Computed values

formula & space group & case & method & remark & result \\
\hline
tetragonal (P42/nmc) HfO2 with N on 3.12% of the anion sites and compensating vacancies on 1.56% of the O sites & - & clamped to the polar phase's (001) plane at +2% biaxial strain, in its own lowest orientation, Hf32O61N2 cell & r2SCAN+rVV10 & the tetragonal cell is distorted, and is tetragonal only on average & density 10.180 g/cm³; effective polar phonon frequency 241 cm-1 \\
P21/c Hf₀.₅Zr₀.₅O₂ with 6.25% of the cations replaced by Be, charge-balanced by O vacancies at 3.12% site concentration & - & stress-free, one quasi-random Hf15Zr15Be2O62 cell & r2SCAN+rVV10 & - & density 7.570 g/cm³; effective polar phonon frequency 357 cm-1 \\
HfO₂:Ti (12.5 cat%) in the monoclinic P21/c phase & - & clamped to the polar phase's (111) plane at 0% biaxial strain, in its own lowest orientation, one quasi-random Hf28Ti4O64 cell & r2SCAN+rVV10 & the monoclinic phase is strongly distorted & density 9.401 g/cm³; effective polar phonon frequency 269 cm-1 \\
P21/c-Hf₀.₅Zr₀.₅O₂ & - & clamped to the polar phase's (011) plane at -2% biaxial strain, in its own lowest orientation, one quasi-random Hf16Zr16O64 cell & r2SCAN+rVV10 & - & density 7.839 g/cm³; effective polar phonon frequency 324 cm-1 \\
NiAl & Pm3̄m & random substitution of nickel by aluminum, 2.8 per 100 lattice sites, or 6% of the Ni sites & GGA-PBEsol & - & density 5.85 g/cm³; volume change from the perfect crystal with as many sites (uncertain by 0.5 points or more) 2.1 % \\
Ru₈₀N₂₀ in the amorphous state & - & melt-quenched & GGA-PBEsol & a learned potential made the glass & density 11.1 g/cm³ \\
tetragonal (P42/nmc) ZrO2 with Ca on 3.12% of the cation sites and Mo on 3.12% of the cation sites & - & stress-free, one quasi-random Zr30CaMoO64 cell & r2SCAN+rVV10 & - & density 5.992 g/cm³; effective polar phonon frequency 229 cm-1 \\
tetragonal (P42/nmc) ZrO2 with Ba on 6.25% of the cation sites and compensating vacancies on 3.12% of the O sites & - & clamped to the polar phase's (111) plane at 0% biaxial strain, in its own lowest orientation, one quasi-random Zr30Ba2O62 cell & r2SCAN+rVV10 & the tetragonal cell is distorted, and is tetragonal only on average & density 6.064 g/cm³; effective polar phonon frequency 248 cm-1 \\
Ta₂N in the amorphous state & - & melt-quenched & GGA-PBEsol & a learned potential made the glass & density 15.0 g/cm³; volume change from the P-3m1 crystal with as many atoms (uncertain by 0.5 points or more) 5.1 % \\
Y-substituted polar orthorhombic ZrO₂ with Y on 6.25% of cation sites, having compensating vacancies on 1.56% and uncompensated vacancies on 3.12% of its O sites & - & stress-free, one quasi-random Zr30Y2O61 cell & r2SCAN+rVV10 & - & density 5.928 g/cm³; effective polar phonon frequency 300 cm-1 \\
polar orthorhombic (Pca21) Hf0.5Zr0.5O2 with Zn on 3.12% of the cation sites and compensating vacancies on 1.56% of the O sites & - & (001) film at 0% biaxial strain, one quasi-random Zr16Hf15ZnO63 cell & r2SCAN+rVV10 & - & density 8.065 g/cm³; effective polar phonon frequency 305 cm-1 \\
P42/nmc-phase HfO₂ whose cation sites are 12.5% Y and whose O sites are 3.12% vacant, the vacancies compensating the dopant & - & stress-free, one quasi-random Hf28Y4O62 cell & r2SCAN+rVV10 & the tetragonal cell is distorted, and is tetragonal only on average & density 9.868 g/cm³ \\
tetragonal P42/nmc phase of ZrO₂ with Gd (6.25% of cation sites) and Ti (3.12% of cation sites), charge-balanced by vacancies on 1.56% of the O sublattice & - & stress-free, one quasi-random Zr29Gd2TiO63 cell & r2SCAN+rVV10 & - & density 6.178 g/cm³; effective polar phonon frequency 237 cm-1 \\
m-phase HfO₂ (P21/c) containing lutetium at 6.25% and tantalum at 6.25% of all cations & - & stress-free, one quasi-random Hf28Lu2Ta2O64 cell & r2SCAN+rVV10 & - & density 10.189 g/cm³; effective polar phonon frequency 342 cm-1 \\
t-phase (P42/nmc) HfO₂ with an uncompensated O-vacancy concentration of 3.12% of O sites & - & clamped to the polar phase's (111) plane at 0% biaxial strain, in its own lowest orientation, Hf32O62 cell & r2SCAN+rVV10 & - & density 10.552 g/cm³; effective polar phonon frequency 186 cm-1 \\
P42/nmc-phase ZrO₂ whose cation sites are 3.12% Sr and whose O sites are 1.56% vacant, the vacancies compensating the dopant & - & clamped to the polar phase's (111) plane at -1% biaxial strain, in its own lowest orientation, one quasi-random Zr31SrO63 cell & r2SCAN+rVV10 & - & density 6.040 g/cm³; effective polar phonon frequency 177 cm-1 \\
Gd,Si-codoped polar orthorhombic (Pca2_1) ZrO₂ with Gd on 6.25% and Si on 3.12% of the cation sites and compensating vacancies on 1.56% of the O sites & - & stress-free, one quasi-random Zr29Gd2SiO63 cell & r2SCAN+rVV10 & - & density 6.056 g/cm³; effective polar phonon frequency 282 cm-1 \\
Ga-doped wurtzite Al₀.₈₃Sc₀.₁₇N with Ga on 16.7% of cation sites & - & stress-free, one quasi-random Al32Sc8Ga8N48 cell & r2SCAN+rVV10 & - & density 3.820 g/cm³; effective polar phonon frequency (perpendicular to c) 622 cm-1; effective polar phonon frequency (along c) 544 cm-1 \\
wurtzite ZnO with Ca on 4.17% of the cation sites & - & stress-free, one quasi-random Zn46Ca2O48 cell & r2SCAN+rVV10 & - & density 5.611 g/cm³; effective polar phonon frequency (perpendicular to c) 404 cm-1; effective polar phonon frequency (along c) 378 cm-1 \\
monoclinic (P21/c) HfO2 with Zn on 9.38% of the cation sites and compensating vacancies on 4.69% of the O sites & - & stress-free, one quasi-random Hf29Zn3O61 cell & r2SCAN+rVV10 & - & density 9.665 g/cm³; effective polar phonon frequency 337 cm-1 \\
tetragonal (P42/nmc) ZrO2 with Er on 6.25% of the cation sites and compensating vacancies on 1.56% of the O sites & - & clamped to the polar phase's (001) plane at 0% biaxial strain, in its own lowest orientation, one quasi-random Zr30Er2O63 cell & r2SCAN+rVV10 & - & density 6.207 g/cm³; effective polar phonon frequency 211 cm-1 \\
Pca2₁ ZrO₂ with 6.25% Al on cation sites, compensated by vacancies on 1.56% of O sites & - & (001) film at +1% biaxial strain, one quasi-random Zr30Al2O63 cell & r2SCAN+rVV10 & - & density 5.784 g/cm³; effective polar phonon frequency 272 cm-1 \\
wurtzite Al0.67Sc0.33N with Ga on 16.7% of the cation sites & - & (0001) film at -2% biaxial strain, one quasi-random Al24Sc16Ga8N48 cell & r2SCAN+rVV10 & - & density 3.913 g/cm³; effective polar phonon frequency (perpendicular to c) 612 cm-1; effective polar phonon frequency (along c) 528 cm-1 \\
Rh & Fm3̄m & random substitution of rhodium by aluminum, 5.8 per 100 lattice sites & GGA-PBEsol & - & density 12.2 g/cm³; volume change from the perfect crystal with as many sites (uncertain by 0.5 points or more) 0.1 % \\
Ni₂Al₃ & P3̄m1 & random distribution of nickel vacancies, 12.0 per 100 lattice sites, or 30% of the Ni sites & GGA-PBEsol & - & density 4.13 g/cm³; volume change from the perfect crystal with as many sites (uncertain by 0.5 points or more) -2.4 % \\
solid Pd(C8H11O2)2 (C8H11O2 has SMILES CC(=O)C1=C([O-])CCCC1) & - & molecular crystal, space group Pbca, 4 formula units per primitive cell & rev-vdW-DF2 & - & density 1.743 g/cm³; shortest lattice constant 6.611 Å; middle lattice constant 14.007 Å; longest lattice constant 15.833 Å \\
solid Zn(C19H27N2)(Me) (C19H27N2 has SMILES c1ccc([N-]C2CCCCC2)c(=NC2CCCCC2)cc1) & - & molecular crystal, space group P-1, 4 formula units per primitive cell & rev-vdW-DF2 & - & density 1.326 g/cm³ \\
m-phase ZrO₂ (P21/c) containing magnesium at 3.12% and niobium at 6.25% of all cations & - & stress-free, one quasi-random Zr29Nb2MgO64 cell & r2SCAN+rVV10 & - & density 5.795 g/cm³; effective polar phonon frequency 343 cm-1 \\
amorphous phase of Ta₅₀Si₂₀N₃₀ & - & without spin & r²SCAN & not checked against measurements; a learned potential made the glass & density 12.28 g/cm³; density of states at the Fermi level 0.37 states/(eV atom) \\
Pca2₁ Hf₀.₅Zr₀.₅O₂ with 6.25% Ni on cation sites, compensated by vacancies on 3.12% of O sites & - & stress-free, one quasi-random Hf15Zr15Ni2O62 cell & r2SCAN+rVV10 & - & density 8.007 g/cm³; effective polar phonon frequency 302 cm-1 \\
solid Ru(C7H7O)(C5H5) (C7H7O has SMILES CC([O-])=C1C=CC=C1) & - & molecular crystal, space group P21/c, 4 formula units per primitive cell & rev-vdW-DF2 & - & density 1.872 g/cm³; lattice constant along the unique axis 13.473 Å \\
P21/c Hf₀.₅Zr₀.₅O₂ with 6.25% of the cations replaced by Fe, charge-balanced by O vacancies at 1.56% site concentration & - & stress-free, one quasi-random Hf15Zr15Fe2O63 cell & r2SCAN+rVV10 & - & density 7.774 g/cm³; effective polar phonon frequency 344 cm-1 \\